orthorhombic Au1 La2 O4 (space group No. 64) / r²SCAN / colour CIELAB (L*): 44 / colour CIELAB (a*): 5 / colour CIELAB (b*): -2 / colour CIELAB (C*): 6
rhombohedral O1 P1 Sc2 (space group No. 166) / r²SCAN / colour CIELAB (L*): 62 / colour CIELAB (a*): 7 / colour CIELAB (b*): -4 / colour CIELAB (C*): 8
orthorhombic Mg1 Ni1 Si3 (space group No. 65) / r²SCAN / colour CIELAB (L*): 75 / colour CIELAB (a*): 1 / colour CIELAB (b*): -2 / colour CIELAB (C*): 2
Zr2RuRh (space group P4/mmm) / r²SCAN / colour CIELAB (L*): 73 / colour CIELAB (a*): 3 / colour CIELAB (b*): 2 / colour CIELAB (C*): 3
hexagonal Al3 Lu1 Ni2 (space group No. 191) / r²SCAN / colour CIELAB (L*): 74 / colour CIELAB (a*): -5 / colour CIELAB (b*): 4 / colour CIELAB (C*): 6
cubic Nb1 Ni4 Zn1 (space group No. 216) / r²SCAN / colour CIELAB (L*): 80 / colour CIELAB (a*): -2 / colour CIELAB (b*): -4 / colour CIELAB (C*): 4
orthorhombic Er1 Ni1 Si2 (space group No. 63) / r²SCAN / colour CIELAB (L*): 75 / colour CIELAB (a*): -2 / colour CIELAB (b*): 3 / colour CIELAB (C*): 4
ZrNiAl (space group Pnma) / r²SCAN / colour CIELAB (L*): 75 / colour CIELAB (a*): 0.00 / colour CIELAB (b*): 3 / colour CIELAB (C*): 3
Mo2AlC MAX phase (space group No. 194) / r²SCAN / colour CIELAB (L*): 73 / colour CIELAB (a*): 14 / colour CIELAB (b*): 8 / colour CIELAB (C*): 16
tetragonal Al1 Mn2 V1 (space group No. 123) / r²SCAN / colour CIELAB (L*): 74 / colour CIELAB (a*): -1 / colour CIELAB (b*): -5 / colour CIELAB (C*): 5
monoclinic C3 Cr2 Sc2 (space group No. 12) / r²SCAN / colour CIELAB (L*): 76 / colour CIELAB (a*): -3 / colour CIELAB (b*): 6 / colour CIELAB (C*): 7
monoclinic Ag2 Au6 Sn1 (space group No. 12) / r²SCAN / colour CIELAB (L*): 89 / colour CIELAB (a*): -1 / colour CIELAB (b*): 13 / colour CIELAB (C*): 13
orthorhombic K1 Se6 Th2 (space group No. 71) / r2SCAN+rVV10 / colour CIELAB (L*): 61 / colour CIELAB (a*): 4 / colour CIELAB (b*): 9 / colour CIELAB (C*): 10
orthorhombic Ir2 Nb3 V3 (space group No. 25) / r²SCAN / colour CIELAB (L*): 85 / colour CIELAB (a*): -1 / colour CIELAB (b*): 3 / colour CIELAB (C*): 3
orthorhombic Ge1 La1 Rh1 Y1 (space group No. 38) / r²SCAN / colour CIELAB (L*): 74 / colour CIELAB (a*): 2 / colour CIELAB (b*): 2 / colour CIELAB (C*): 2
monoclinic Ge4 Ir1 Pt2 (space group No. 12) / r²SCAN / colour CIELAB (L*): 78 / colour CIELAB (a*): 0.00 / colour CIELAB (b*): 5 / colour CIELAB (C*): 5
orthorhombic Au2 P2 Pb1 (space group No. 63) / r²SCAN / colour CIELAB (L*): 74 / colour CIELAB (a*): -2 / colour CIELAB (b*): 4 / colour CIELAB (C*): 5
tetragonal Al1 Mo2 V1 (space group No. 131) / r²SCAN / colour CIELAB (L*): 81 / colour CIELAB (a*): 0.00 / colour CIELAB (b*): 1 / colour CIELAB (C*): 1
rhombohedral B1 Ba2 Pt6 Sn1 (space group No. 166) / r²SCAN / colour CIELAB (L*): 79 / colour CIELAB (a*): -1 / colour CIELAB (b*): 6 / colour CIELAB (C*): 6
orthorhombic Cs1 S4 Ta2 (space group No. 58) / r2SCAN+rVV10 / colour CIELAB (L*): 58 / colour CIELAB (a*): 2 / colour CIELAB (b*): -8 / colour CIELAB (C*): 8
CaRh2Zn3 (space group P6/mmm) / r²SCAN / colour CIELAB (L*): 78 / colour CIELAB (a*): 2 / colour CIELAB (b*): 9 / colour CIELAB (C*): 9
CaMgAl (space group Imma) / r²SCAN / colour CIELAB (L*): 85 / colour CIELAB (a*): 2 / colour CIELAB (b*): 7 / colour CIELAB (C*): 8
orthorhombic Ag7 Ba1 Pd5 (space group No. 44) / r²SCAN / colour CIELAB (L*): 77 / colour CIELAB (a*): 1 / colour CIELAB (b*): 4 / colour CIELAB (C*): 4
monoclinic Ag1 Ga1 Sn1 (space group No. 8) / r²SCAN / colour CIELAB (L*): 91 / colour CIELAB (a*): 0.00 / colour CIELAB (b*): 0.00 / colour CIELAB (C*): 0.00